DFT results

Within r2SCAN ΔSCF, Lu on Hf's site next to Sn on Hf's site in monoclinic HfO2 in P21/c (charge -1, atom: Lu with 7 O at 2.15 to 2.35 Å, part of the defect) (remark: such values missed their lab check, which had only other elements) is found to have a Lu 4d core-level shift with respect to Lu_Hf in the -1 charge state of 0.08 eV, an initial-state contribution to the Lu 4d core-level shift relative to substitutional Lu on the Hf site in charge state -1 of 0.07 eV and a final-state contribution to the Lu 4d core-level shift relative to Lu on the Hf site in charge state -1 of 0.01 eV.